Computed values

O_i in a-Ga-Zn-O (Ga:Zn = 5:1) (at a site where it rests at charge 0 as a peroxide ion, with O bonded to Ga at 1.94 Å, Ga at 2.27 Å, and O bonded to Ga at 1.92 Å, Zn at 2.25 Å, Ga at 2.32 Å, Fermi level at the conduction band minimum, against ½O2) was studied in HISS (remark: a learned potential made the glass; not checked against measurements, and a related check on crystals missed; a single hole may be bound too weakly; one site in one model), where its charged-state formation energy (q = -1) equals -1.01 eV.
Within rev-vdW-DF2//r²SCAN+rVV10, the reaction Al* + 3 F* + 2 Sn(acac)2(g) → Al vacancy + AlF(acac)2(g) + 2 SnF(acac)(g) at a top Al atom (originally bonded to 3 O and 3 F) on surface-fluorinated α-Al2O3(0001), 15.3 F nm⁻² (1.37 nm² cell) (remark: r2SCAN+rVV10 missed its lab check on which materials etch) is found to have an overall reaction energy, normalized per atom removed of 2.62 eV.
Within ωB97M-V//ωB97X-D3(BJ), the gas-phase dissociative electron attachment e⁻ + HfMeCl3 → HfMeCl2⁻ + Cl (remark: not checked against measurements) is found to have a thermochemical threshold E_th(0 K) of 4.39 eV.
Within PBEsol on HSE06 geometries, Mn_i in elemental silicon (charge 0, spin 3/2, about C3v symmetry, nucleus: Mn with 10 Si at 2.42 to 2.79 Å, part of the defect and with the most spin) (remark: not checked against measurements) is found to have a ⁵⁵Mn NQCC (eQV_zz/h) of 21.3 MHz.